When rhombohedral GaScN₂ [R-3m] is calculated with RPBE (remark: doubtful: it includes the strain energy of another functional's geometry), the E_form is -0.96 eV/atom.
We ran r²SCAN on monoclinic CuVI₂F [C2/m] and found that its maximum site-projected spin moment is 2.073 μ_B.